transition-state theory on PBEsol with r2SCAN+rVV10's prefactor run on isolated Cu adatom on 2 ML of pseudomorphic Cu on Ir(111) (remark: not checked against measurements; the added element's arrangement is assumed; the prefactor is assumed, and may be tenfold off) finished: rate per path of exchange with a surface atom (25 °C) = 140000 s⁻¹, rate per path of exchange with a surface atom (100 °C) = 4e+06 s⁻¹, rate per path of exchange with a surface atom (250 °C) = 1.8e+08 s⁻¹, rate per path of exchange with a surface atom (400 °C) = 1.5e+09 s⁻¹
HSE06 ΔSCF on r2SCAN geometries run on h-boron nitride, V_{N} center, at the measured lattice, charge +1, atom: B with 2 N at 1.41 to 1.42 Å, 1.5 Å from the defect (remark: such values missed their lab check, which had only other elements) finished: core-level B 1s binding-energy shift (relative to the perfect crystal) = 1.67 eV
r2SCAN-D4//ωB97X-D3(BJ) run on gas-phase dissociative electron attachment e⁻ + AsEt3 → AsEt2⁻ + C2H5 (remark: not checked against measurements) finished: thermochemical threshold energy at 0 K = 1.64 eV
HSE06 run on magnesium aluminum oxide spinel [Fd3̄m, no. 227], Fᵢ center (remark: the guest may have taken a host atom's site; this charge state isn't settled) finished: distance from the F atom to its nearest neighbour, Al (charge +2) = 1.97 Å